Computed values

formula; case; functional; remark; result
m-Hf₀.₅Zr₀.₅O₂ (001) slab in vacuum (P21/c, 6 cation layers); Hf and Zr in alternate planes, 2×1 cell, bare, doped with 1 La for Hf and 1 F for O per 53 Å² cell, dopants in the middle layers; PBEsol on r2SCAN+rVV10 geometries; "not checked against measurements; its sign can depend on which middle layer the dopants took"; change on doping in the vacuum-level step (face with the higher vacuum level before doping minus face with the lower vacuum level before doping) -0.05 eV
unsupported 6-cation-layer (111) slab cleaved from ferroelectric o-HfO₂ (Pca21); polar axis c, 1×2 cell, with 2 × (OH⁻ added on the positive face and H⁺ added on the negative face), doped with 2 Al for Hf and 1 O vacancy per 90 Å² cell, dopants in the outermost cation layer at the polarization's negative face; r2SCAN+rVV10; "not checked against measurements; includes a lasting rearrangement of the host; sensitive to the arrangement of H"; change on doping in the vacuum-level step (polarization's positive face minus polarization's negative face) -0.10 eV
m-ZrO₂ (1̄11) slab in vacuum (P21/c, 6 cation layers); with 2 H2O taken up on each face, doped with 2 N for O and 1 O vacancy per 44 Å² cell, dopants in the outermost cation layer; r2SCAN+rVV10; "not checked against measurements; sensitive to the arrangement of H"; change on doping in the vacuum-level step (face near the dopants minus far face) -0.83 eV
isolated GaN(0001) slab of 7 cation planes built from the P6_3mc wurtzite phase; 2×2 cell, with 3 × (OH⁻ added on the positive face and H⁺ added on the negative face), doped with 1 In for Ga per 35 Å² cell, dopants in the outermost cation layer at the polarization's positive face; r2SCAN+rVV10; "not checked against measurements; sensitive to the arrangement of H"; change on doping in the vacuum-level step (polarization's positive face minus polarization's negative face) 0.11 eV
unsupported 6-cation-layer (111) slab cleaved from ferroelectric o-HfO₂ (Pca21); polar axis c, 1×2 cell, with 2 × (OH⁻ added on the positive face and H⁺ added on the negative face), doped with 1 Si for Hf per 90 Å² cell, dopants in the outermost cation layer at the polarization's negative face; PBEsol on r2SCAN+rVV10 geometries; "not checked against measurements; sensitive to the arrangement of H"; change on doping in the vacuum-level step (polarization's positive face minus polarization's negative face) -0.28 eV
m-Hf₀.₅Zr₀.₅O₂ (001) slab in vacuum (P21/c, 6 cation layers); Hf and Zr in alternate planes, 2×1 cell, bare, doped with 1 Ce for Hf per 53 Å² cell, dopants in the middle layers; r2SCAN+rVV10; "not checked against measurements; its sign can depend on which middle layer the dopants took"; change on doping in the vacuum-level step (face with the higher vacuum level before doping minus face with the lower vacuum level before doping) 0.02 eV
a free-standing (101) film of 6 cation layers cut from tetragonal (P42/nmc) HfO2; indexed on a 3.6 × 3.6 × 5.2 Å cell, with 2 H2O taken up on each face, doped with 2 N for O and 1 O vacancy per 45 Å² cell, dopants in the second cation layer at the face with the lower vacuum level before doping; r2SCAN+rVV10; "not checked against measurements; includes the doped film's leaving its phase; sensitive to the arrangement of H"; change on doping in the vacuum-level step (face with the higher vacuum level before doping minus face with the lower vacuum level before doping) 0.18 eV
a free-standing (101) film of 6 cation layers cut from tetragonal (P42/nmc) ZrO2; indexed on a 3.6 × 3.6 × 5.2 Å cell, with 2 H2O taken up on each face, doped with 2 Gd for Zr and 1 O vacancy per 45 Å² cell, dopants in the outermost cation layer; r2SCAN+rVV10; "not checked against measurements; sensitive to the arrangement of H"; change on doping in the vacuum-level step (face near the dopants minus far face) -1.23 eV